Computed values

formula, space group, case, method, remark, result
MoPb2, "P6422, No. 181", -, PBEsol, doubtful, single-crystal elastic constant C44 46.67 GPa; polycrystalline Poisson's ratio ν (Hill average) 0.314; longitudinal sound speed in the polycrystalline material 3.556 km s⁻¹; aggregate shear-wave velocity VS 1.850 km s⁻¹; Debye temperature from elastic constants 221.6 K
In3GaN4, P3m1, "neutral N vacancy (site 2 of 4), 32-atom cell, from the pure elements", PBE+D3(BJ), doubtful: it includes the strain energy of another functional's geometry, formation energy 1.68 eV
WMoTe4, "P21/m, No. 11", "neutral Va_{Mo} center, 24-site supercell, all Δμ = 0 relative to the elemental phases", r²SCAN, doubtful: it includes the strain energy of another functional's geometry, formation energy 2.18 eV
In5PAs4(100) surface, "I-4m2, No. 119", 4.3 Å thick, r²SCAN, -, E_vac − E_VBM 5.34 eV
ZrSn2(010) surface, "Fddd, No. 70", 4.8 Å thick, r²SCAN, doubtful: it includes the strain energy of another functional's geometry, surface formation energy 1.17 J m⁻²
Cd3HgZnTe5(010) surface, "Cm, No. 8", 4.5 Å thick, PBEsol, -, electron affinity 3.43 eV
Ru(001) surface, "Fm-3m, No. 225", 21.0 Å thick, PBEsol, doubtful: it includes the strain energy of another functional's geometry, surface formation energy 3.39 J m⁻²
1T-TiSe2, P-3m1, "sheet, 1 layer", PBE+D3(BJ), -, E_form -1.00 eV/atom